{"formula": "CaCd₂AsSb", "sg": "P3m1, no. 156", "case": "using the CaMg₂AsSb cell parameters", "xc": "PBEsol", "average nearest-neighbor distance ⟨dNN⟩ [Å]": 2.828, "average distance from the Cd site to its first coordination shell [Å]": 2.914}
{"formula": "C24H10F24N10Rh2", "sg": "P-1", "case": "at 0.5 GPa", "xc": "TM", "computed E_gap [eV]": 2.6}
{"formula": "Mn₇InN₂", "sg": "P4/mmm, no. 123", "xc": "PBEsol", "remark": "doubtful", "formation enthalpy [eV per atom]": -0.2}
{"formula": "In₂SnS", "sg": "I4̄2d, no. 122", "case": "biaxial ε∥ = +3%, (001) plane", "xc": "r2SCAN", "average volume per atom [Å³ per atom]": 32}
{"formula": "Co₇Ag", "sg": "P6̄m2, no. 187", "xc": "MACE-MPA-0 (machine-learned potential)", "incompressibility [GPa]": 176}
{"formula": "In₄Al₃As₄Sb₃", "sg": "R3m, no. 160", "xc": "r2SCAN", "formation enthalpy [eV per atom]": -0.3}
{"formula": "brookite (titanium dioxide)", "case": "shear strain of +4.5% between the [010] and [001] directions", "xc": "GFN1-xTB (tight binding)", "hole effective mass (harmonic mean over directions) [m_e]": 3.516, "E_strain [meV/atom]": 3.722, "stress in shear [GPa]": 2.767, "expt.": "unstrained TiO2 (anatase, I41/amd): hole mass = 0.8 m_e (298 K)"}
{"formula": "Ti₅Mo₃", "sg": "P4/mmm, no. 123", "xc": "r2SCAN", "density [g cm⁻³]": 6.726, "average nearest-neighbor distance ⟨dNN⟩ [Å]": 2.684, "cell length a [Å]": 3.228, "cell length c [Å]": 12.49, "Ti-site bond length averaged over the 10 nearest neighbours [Å]": 2.852}
{"formula": "Zr₃PtS₂Se₆", "sg": "P2/m, no. 10", "xc": "rev-vdW-DF2", "average volume per atom [Å³ per atom]": 24}
{"formula": "C₈H₆P₂O₂Te₄", "sg": "P1̄, no. 2", "case": "pressure: 1.5 GPa", "xc": "r2SCAN+D3(BJ)", "average volume per atom [Å³ per atom]": 14}
{"formula": "CdCuZn₂O₄", "sg": "P2/m, no. 10", "xc": "MACE-MPA-0 (machine-learned potential)", "average volume per atom [Å³ per atom]": 11}
{"formula": "lutetium dodecaboride (LuB₁₂)", "sg": "Fm3̄m, no. 225", "xc": "r2SCAN", "average volume per atom [Å³ per atom]": 8}